{"compound": "LaAgW2O8", "space_group": "I-4", "method": "r2SCAN+rVV10", "CBM effective mass [m₀]": 1.40}
{"compound": "ordered K0.5Li1.5O", "space_group": "Pn-3m", "method": "rMGGAC", "CBM effective mass [m₀]": 0.57}
{"compound": "NaInTe2", "space_group": "I-42d", "method": "HSE06", "CBM effective mass [m₀]": 0.23}
{"compound": "ordered CsYMg0.5Zn0.5Se3", "space_group": "Amm2", "method": "PBEsol", "CBM effective mass [m₀]": 0.55}
{"compound": "Y3Sc2AlN6", "space_group": "P4/mmm", "method": "HLE17", "CBM effective mass [m₀]": 0.31}
{"compound": "PbSWO6", "space_group": "P3", "method": "PBEsol", "CBM effective mass [m₀]": 1.11}
{"compound": "Ca3STe2", "space_group": "I4/mmm", "method": "WC", "remark": "doubtful", "CBM effective mass [m₀]": 0.36}
{"compound": "KTlPbI4", "space_group": "Cm", "method": "BLYP", "CBM effective mass [m₀]": 0.58}
{"compound": "Sc2AlN3", "space_group": "C2/m", "method": "PBEsol", "remark": "doubtful: the gap is so narrow that the bands may be inverted", "CBM effective mass [m₀]": 0.28}
{"compound": "KLaSn2O6", "space_group": "C2/m", "method": "LDA", "CBM effective mass [m₀]": 0.45}
{"compound": "IrSiS", "space_group": "P2_1/c", "method": "r2SCAN", "remark": "doubtful", "CBM effective mass [m₀]": 1.12}
{"compound": "Ba2SrV2O8", "space_group": "R-3m", "method": "revTPSS", "CBM effective mass [m₀]": 1.97}
{"compound": "SrPbTeO6", "space_group": "P312", "method": "HLE17", "CBM effective mass [m₀]": 0.57}
{"compound": "K2GaH5", "space_group": "P4/mmm", "method": "HISS", "CBM effective mass [m₀]": 0.41}
{"compound": "CuGaCl4", "space_group": "I-4", "method": "BEEF-vdW", "CBM effective mass [m₀]": 0.58}
{"compound": "ScGaAl3As5", "space_group": "Imm2", "method": "LDA", "CBM effective mass [m₀]": 0.93}
{"compound": "CuMn2InS4", "space_group": "I-42m", "method": "PBEsol+SOC", "CBM effective mass [m₀]": 0.35}
{"compound": "SrYNO", "space_group": "P4/mmm", "method": "TM", "remark": "doubtful", "CBM effective mass [m₀]": 0.24}
{"compound": "B4PAsSb2", "space_group": "I-42m", "method": "LDA", "CBM effective mass [m₀]": 0.30}
{"compound": "Ba3Zr2SnO9", "space_group": "P-3m1", "method": "r2SCAN", "CBM effective mass [m₀]": 0.85}
{"compound": "Cu2AlGaSe2Te2", "space_group": "C2", "method": "r2SCAN", "CBM effective mass [m₀]": 0.12}
{"compound": "ordered Al0.25Ga0.75Sb0.75P0.25", "space_group": "R3m", "method": "r2SCAN", "CBM effective mass [m₀]": 0.16}
{"compound": "Cd2Mg3ZnS6", "space_group": "P1", "method": "r2SCAN", "CBM effective mass [m₀]": 0.24}
{"compound": "Rb4CdP2", "space_group": "R-3m", "method": "HSE06", "CBM effective mass [m₀]": 0.27}
{"compound": "LiIrS2", "space_group": "P-3m1", "method": "GAM", "remark": "doubtful", "CBM effective mass [m₀]": 0.48}
{"compound": "In2Te5(I)", "space_group": "Cc", "method": "r2SCAN+D3(BJ)", "CBM effective mass [m₀]": 0.33}
{"compound": "Sr2HgO2Cl2", "space_group": "C2/m", "method": "AM05", "CBM effective mass [m₀]": 0.56}
{"compound": "La2ScIn3Te6", "space_group": "Cm", "method": "HSE06", "remark": "doubtful", "CBM effective mass [m₀]": 0.50}
{"compound": "Al2SSe2", "space_group": "Cc", "method": "r2SCAN", "CBM effective mass [m₀]": 0.27}
{"compound": "RbK3AuICl2", "space_group": "Pm", "method": "r2SCAN", "CBM effective mass [m₀]": 0.60}
{"compound": "Cs2Rb2BeP2", "space_group": "R-3m", "method": "r2SCAN", "CBM effective mass [m₀]": 0.33}
{"compound": "HgGa4P4Se", "space_group": "R3m", "method": "PBEsol", "CBM effective mass [m₀]": 0.08}